Computed values

r2SCAN run on HZO (Cmmm, #65), Zn_i (remark: a lower state may be missing) finished: unpaired electrons (charge +2) = 0.0, unpaired electrons (charge +1) = 1